Calculated properties

Rb₂AuBi (space group #63) | optB88-vdW | calculated largest energy gap near the Fermi level: 0.867 eV | calculated HOMO-LUMO energy gap ΔEHL: 0.867 eV